We ran DFT (r2SCAN) on zircon-type HoVO4 (600 K) and found that its lattice component of thermal conductivity (κl) is 4.1 W/mK, its kL (no isotope scattering) is 4.1 W/mK, its lattice thermal conductivity κL for 100 nm grains is 3.3 W/mK, its lattice thermal diffusivity αL is 1.4 mm²/s, its ρc_v is 2.87 MJ/(m³ K) and its heat-capacity-weighted phonon–phonon linewidth in per cent of frequency is 4.4.